Simulation summary

According to DFT (r2SCAN), the Sc-Zr-Al compound ScZrAl2 (Pmma, #51) has a heat of formation of -0.47 eV/atom.
At the r2SCAN+U level, Sr8Cr3RuO16 (I422) shows a ruthenium electric field gradient (V_zz) of 3.21 ×10²¹ V/m², an asymmetry parameter η of the Ru EFG tensor of 0.00, a magnitude of e²qQ/h at the Ru site of 35.7 MHz and a Ru NQR frequency ν_NQR (highest line) of 10.7 MHz.
According to r2SCAN+rVV10, IrTeSe4 (C2/m, #12) has an Ir 5d electron count per atom (filled states) of 7.7, an E_F-referenced center of mass of the occupied Ir 5d partial DOS of -3.17 eV, a Te 5s electron count per atom (filled states) of 1.9, an E_F-referenced center of mass of the occupied Te 5s partial DOS of -12.22 eV, a Te 5p electron count per atom (filled states) of 3.3 and a Se 4p electron count per atom (filled states) of 4.3.
According to DFT (r2SCAN), the Sc-Ir-In compound Sc4IrIn3 (P4/mmm, #123) has a real part of the dielectric function at 633 nm of 4.3 and an imaginary permittivity ε″ at 633 nm of 17.
At the r2SCAN+rVV10 level, the Ba-Sn-Bi compound Ba2Sn3Bi2 (C2/m, #12) shows an electronic density of states at the Fermi level N(E_F) of 0.50 per eV per atom.
At the DFT (r2SCAN) level, BaGeTeO6 (P-6c2, #188) shows a magnitude of e²qQ/h at the Ge site of 4.00 MHz, a Ge NQR frequency ν_NQR (highest line) of 0.667 MHz, a tellurium electric field gradient (V_zz) of 2.40 ×10²¹ V/m², an asymmetry parameter η of the Te EFG tensor of 0.00, an oxygen electric field gradient (V_zz) of 10.1 ×10²¹ V/m² and an asymmetry parameter η of the O EFG tensor of 0.80.
According to DFT (r2SCAN), the Hf-Co-Ni compound Hf3Co8Ni (R3m, #160) has a volume dependence of the magnetic moment, ∂ln m/∂ln V of 1.13 and an incompressibility K of 180 GPa.
At the DFT (r2SCAN) level, the Ba-Au-Sn compound BaAu2Sn (R-3m, #166) shows a calculated E_g (with SOC) of 0.00 eV.
According to DFT (r2SCAN), BaRhAl9 (P63/mmc) has a heat of formation of -0.39 eV/atom.
According to DFT (r2SCAN), CuMgCr4Se8 (F-43m) has a magnetic moment per atom of 0.80 μB/atom.
At the r2SCAN+rVV10 level, Ba2GaBiP (P21/m) shows a shortest Ga–P bond length of 2.27 Å, a shortest Ga–Bi bond length of 2.79 Å and a shortest Ba–P bond length of 3.06 Å.
At the DFT (r2SCAN) level, neptunium silicide (NpSi) (Cmcm, #63) shows a d_NN(Si–Si) of 2.45 Å and a shortest Np–Si bond length of 3.01 Å.
According to r2SCAN+U, magnesium vanadium oxide (MgV4O8) (Cm, #8) has a V 3d electron count per atom (filled states) of 3.0, a centroid of the occupied V 3d PDOS (E_VBM = 0) of -3.39 eV, an O 2p electron count per atom (filled states) of 5.0 and a centroid of the occupied O 2p PDOS (E_VBM = 0) of -4.68 eV.
At the DFT (r2SCAN) level, zirconium titanium platinum nitride (ZrTi2PtN) (P4/mmm, #123) shows an average Bader charge of Zr of 1.75 e, an average Bader charge of Ti of 1.46 e, an average Bader charge of Pt of -2.65 e and an average Bader charge of N of -2.02 e.
At the r2SCAN+U level, Sr2YMn3O8 (P4/mmm) shows a shear modulus μ of 78.6 GPa, a Young's modulus of 199 GPa, a Poisson coefficient of 0.27, a density of 5.41 g/cc, an incompressibility K of 138 GPa and a universal anisotropy index A^U of 0.48.
At the hybrid DFT (HSE06) level, silver titanium selenide (AgTi4Se8) (F-43m, #216) shows a calculated minimum vertical gap between the valence and conduction bands of 0.40 eV.
As measured, Ca3In2As4 (orthorhombic) has a density of 4.69 g/cm³ (calculated from X-ray cell). According to r2SCAN+rVV10, calcium indium arsenide (Ca3In2As4) (C2/c, #15) has an energy above the ground-state hull of 55 meV/atom, a cohesive energy E_c of 3.67 eV/atom and a density of 4.52 g/cc.
According to DFT (r2SCAN), Ni6IrZn5 (Immm) has an average Bader charge of Ni of -0.12 e, an average Bader charge of Ir of -0.70 e and an average Bader charge of Zn of 0.28 e.
At the DFT (r2SCAN) level, CaHg4F10 (I4/m) shows a heat of formation of -2.14 eV/atom.
According to hybrid DFT (HSE06), Cs2KFeCl6 (Fm-3m) has a calculated E_gap of 3.34 eV.
At the hybrid DFT (HSE06) level, silver magnesium indium selenide (AgMg2InSe4) (I-42m, #121) shows a calculated minimum vertical gap between the valence and conduction bands of 2.21 eV and a calculated E_g (with SOC) of 2.13 eV.
At the DFT (r2SCAN) level, the Y-Cu-Ag-Al compound Y2Cu3AgAl4 (P-4m2, #115) shows an average Bader charge of Y of 1.68 e, an average Bader charge of Cu of -2.01 e, an average Bader charge of Ag of -1.61 e and an average Bader charge of Al of 1.07 e.
According to r2SCAN+rVV10, barium lead chloride (Ba3PbCl8) (I4/mmm, #139) has an effective mass of conduction electrons within the a–b plane of 0.74 m₀ and a conduction-band effective mass along c of 45 m₀.
At the DFT (r2SCAN) level, SrPd3Be2 (P6/mmm) shows a calculated E_gap of 0.00 eV.
At the r2SCAN+SOC level, Ca3HgBr8 (R-3m) shows a spin-splitting energy ΔE (VB) of 0.00 meV, a valence-band spin-splitting constant of 0.00 eV Å, a CB spin splitting of 0.00 meV and a spin-splitting strength α in the conduction band of 0.00 eV Å.
At the DFT (r2SCAN) level, the 121Sb Mössbauer spectrum of half-Heusler HfRhSb (F-43m) shows an isomer shift at Sb nuclei (InSb standard) of 2.73 mm/s and a quadrupolar coupling constant at the Sb nucleus of 0.00 mm/s.
According to DFT (r2SCAN), francium niobium fluoride (Fr3NbF8) (I-42m, #121) has an effective mass of conduction electrons within the a–b plane of 12 m₀ and a conduction-band effective mass along c of 18 m₀.
At the DFT (r2SCAN) level, ordered W0.75Mo0.25 (Cmmm, #65) shows a stiffness coefficient c11 of 541 GPa, a stiffness coefficient c12 of 195 GPa, a stiffness coefficient c13 of 192 GPa, a stiffness coefficient c22 of 507 GPa, a stiffness coefficient c23 of 226 GPa and a stiffness coefficient c33 of 506 GPa.
At the DFT (r2SCAN) level, the Na-U-Pd compound NaUPd6 (P4/mmm, #123) shows a cell volume per atom of 16.7 A^3/atom.
At the r2SCAN+rVV10 level, strontium telluride (SrTe3) (P4/mmm, #123) shows an average Bader charge of Sr of 1.47 e and an average Bader charge of Te of -0.49 e.
According to r2SCAN+rVV10, C22H18Cl4O4 (C2/m, #12) has an electron effective mass of 0.88 m₀.
At the DFT (r2SCAN) level, the Zr-Co-Au compound ZrCo4Au (F-43m, #216) shows a magnetic moment per atom of 1.03 μB/atom.